Simulation summary

zinc-blende ZnS in F-43m, hydrogen interstitial next to a silver-on-zinc substitution, charge 0, C3v symmetry, local vibrational mode: the 3rd highest of 4, mostly of atoms other than the defect's H, 2-fold degenerate, in a phonon gap; RPBE at r2SCAN's lattice (remark: its lab check passed, but had no case like this); harmonic mode frequency ω (64-site supercell, Brillouin zone sampled at one point): 266 cm^-1
Al on Ga's site with added H near the interface of amorphous Al2O3 on amorphous InGaZnO4, 2.6 Å into the amorphous InGaZnO4 from interface 2; DFT-HSE06 (remark: one site in one model); net magnetic moment (spin only) in charge state +1: 0.00 μB
NiCl2 on Ni/Si-terminated NiSi(111) with 3.5 preadsorbed N(CH3)2 per nm², periodic surface cell of 1.16 square nanometres; optB88-vdW//rev-vdW-DF2 (remark: the same calculation in rev-vdW-DF2 missed its lab check on clean surfaces; the layer rearranges into a higher form than its reference, and a lower one may exist; it may split as it lands); adsorption energy, with more negative values meaning stronger binding: -3.31 eV; ΔE_ads relative to the clean surface (positive = weaker adsorption): 0.72 eV
amorphous indium gallium oxide with an atomic In:Ga ratio of 2:1, O atom (bonded to 1 In and 2 Ga; 2.76 Å from the defect) at an O vacancy holding one H (charge -1; as H on metal; the missing O was bonded to 1 In and 2 Ga; nearest metals In at 1.7 Å, Ga at 1.9 Å, Ga at 2.4 Å, In at 3.2 Å and Ga at 3.4 Å); LAK on r2SCAN geometries (remark: such values missed their lab check; a learned potential made the glass; it may ionize in a larger cell; metals trap two of the electrons, and in HSE06 such forms are almost never as stable as charge +1); ¹⁷O quadrupole coupling constant (C_Q): 5.04 MHz